Computed values

With transition-state theory on rev-vdW-DF2//r²SCAN+rVV10, we obtain for MoCl5 adsorbed on a full inhibitor layer of methanesulfonic acid (bound by MeSO3H + OH* → CH3SO3* + H2O; 3.4 per nm²) on amorphous SiO2 with 4.1 OH per nm² (1.45 nm² cell) (remark: not checked against measurements; one patch of a glass that a learned potential made; the slab has a lower form; with estimated vibrations) a log10 of the rate constant of molecular desorption in s⁻¹ (250 °C) of 12.3.